Computed values

## CuH2AsO4 in Pna21, -1% uniaxial strain along [010]
PBE results
longest distance from O to its first shell of neighbours: 1.714 Å
mean transverse strain: 0.293 %

## FeOF in Pmn21, -1.2% biaxial strain in the (001) plane
r2SCAN results
longest distance from O to its first shell of neighbours: 1.902 Å
strain normal to the (001) plane: 1.538 %

## TiHf2NbO8 in P2, +0.75% uniaxial strain along [010]
PBEsol results
longest distance from O to its first shell of neighbours: 2.097 Å
mean transverse strain: -0.332 %

## HfSnO4 in Cmmm
PBE results
longest distance from O to its first shell of neighbours: 2.102 Å

## thenardite (Na₂SO₄) in Fddd, biaxial ε_∥ = +1.5%, (001) plane
PBEsol results
longest distance from O to its first shell of neighbours: 1.496 Å
strain normal to the (001) plane: -0.619 %

## WRu3O8 in P2/m, +4.5% biaxial strain in the (001) plane
r2SCAN results
longest distance from O to its first shell of neighbours: 2.092 Å
strain normal to the (001) plane: -6.763 %

## Ta3NbO10 in Pm, -2.4% biaxial strain in the (001) plane
PBEsol results
longest distance from O to its first shell of neighbours: 2.220 Å

## orthorhombic-I HfO₂ in Pbca, biaxial ε_∥ = +1.6%, (100) plane
PBEsol results
longest distance from O to its first shell of neighbours: 2.220 Å
strain normal to the (100) plane: -1.417 %

## orthorhombic HfZrO₄ in Pmmn, biaxial ε_∥ = -1.6%, (001) plane
PBE results
longest distance from O to its first shell of neighbours: 2.061 Å
strain normal to the (001) plane: 0.749 %

## orthorhombic Nb₂O₅ in Pmmn, biaxial ε_∥ = +2.4%, (001) plane
PBE results
longest distance from O to its first shell of neighbours: 2.274 Å
strain normal to the (001) plane: -1.239 %

## TiWO5 in Amm2, +4.5% uniaxial strain along [001]
PBE results
longest distance from O to its first shell of neighbours: 2.134 Å
mean transverse strain: -1.028 %

## orthorhombic SnGeSi₂O₈ in Cmm2
r2SCAN results
longest distance from O to its first shell of neighbours: 2.227 Å